{"compound": "Zr6CdMg", "space_group": "Cmmm, no. 65", "method": "HSE06 hybrid DFT", "remark": "doubtful: it includes the strain energy of another functional's geometry", "energy relative to the composition-weighted average of MgZr3 and CdZr3 in their I4/mmm forms [meV per atom]": 2.828}